Calculated properties

Calculations on C$_{16}$H$_{14}$N$_2$NiO$_5$ (space group P$\bar{1}$, triclinic) with r2SCAN+rVV10 yield an effective mass of holes at 4° to the b-axis of 40 m0. With r2SCAN+rVV10, we obtain for diphosphorus trisulfide (P$_2$S$_3$) (space group Pmn2$_1$, orthorhombic) a hole effective mass along [010] of 1.6 m0, a c-axis hole effective mass of 2.4 m0 and a hole effective mass along the a axis of 4.1 m0. With r²SCAN, we obtain for Ba$_2$ZnN$_2$ (space group I4/mmm, tetragonal) a m$_h$* (ab plane) of 0.73 m0 and a c-axis hole effective mass of 2.7 m0. Calculations on K$_3$TbBi$_2$Te$_6$ (space group C2/m, monoclinic) with r2SCAN+rVV10 yield a hole effective mass along the a axis of 0.67 m0, a hole effective mass along [010] of 0.71 m0 and a m$_h$* (⊥ ab plane) of 13 m0. With r²SCAN, we obtain for Ba2CuPO (space group P21/m) a hole effective mass along [010] of 0.19 m0, a m$_h$* (⊥ ab plane) of 3.5 m0 and a hole effective mass along the a axis of 7.3 m0. Calculations on MgCoCl4·8H2O (space group P-1) with r2SCAN+U+rVV10 yield an effective mass of holes at 18° to the b-axis of 16 m0 and a m*$_h$ (12° off [10$\bar{1}$]) of 37 m0. With r2SCAN+rVV10, we obtain for InGa$_2$As$_3$ (space group Cc, monoclinic) an effective mass of holes at 7° to the ab-plane normal of 0.30 m0, a m$_h$ at 7° to [100] of 0.43 m0 and a hole effective mass along [010] of 0.54 m0. With r2SCAN+rVV10, we obtain for C21H34O4SSi (space group P1) a hole effective mass m$_h$* at 10° from the b* axis of 2.8 m0 and a m$_h$ at 11° to [100] of 16 m0. With r²SCAN, we obtain for double perovskite strontium yttrium ruthenate a hole effective mass along [010] of 2.1 m0 and a hole effective mass along the a axis of 2.5 m0. With r²SCAN, we obtain for Ca$_2$InTaO$_6$ (space group P2$_1$/c, monoclinic) a hole effective mass along [010] of 4.5 m0, a m*$_h$ (8° off [10$\bar{1}$]) of 4.7 m0 and a hole effective mass at 27° from the normal to the bc plane of 5.4 m0. Calculations on Li$_2$AgCrF$_8$ (space group Cmmm, orthorhombic) with r2SCAN+U yield a hole effective mass along the a axis of 1.4 m0 and a c-axis hole effective mass of 1.9 m0. Calculations on C10H13ClN2O4 (space group P21) with r2SCAN+rVV10 yield a hole effective mass along [010] of 3.3 m0 and a hole effective mass along the a axis of 9.2 m0. With r2SCAN+rVV10, we obtain for C$_6$H$_{16}$N$_4$O$_6$ (space group P2$_1$/c, monoclinic) a hole effective mass along [010] of 25 m0. Calculations on K$_4$Pa$_3$UN$_8$ (space group R$\bar{3}$m, rhombohedral) with r²SCAN yield a c-axis hole effective mass of 38 m0. Calculations on K2AgF4 (space group P21/c) with r²SCAN yield a hole effective mass along [010] of 18 m0 and a m*$_h$ (24° off [101]) of 19 m0. With r2SCAN+rVV10, we obtain for NaBaNbSe4 (space group P21/m) a hole effective mass along [010] of 0.56 m0, a m*$_h$ (21° off [101]) of 2.9 m0 and a m*$_h$ (8° off [10$\bar{1}$]) of 7.3 m0.